DFT results

Q: What does LDA give for Mg3SbAs (C2/m) (remark: doubtful: the cell and its end members may not have kept one structure)?
A: The energy of mixing from Mg3Sb2 and Mg3As2 in the P-3m1 structure is 19.46 meV/atom.